First-principles data

[DFT (r2SCAN)] Sr3CaPd4Ag4 (space group Pmm2): mean interatomic distance between strontium and its 16 nearest neighbouring atoms = 3.362 angstrom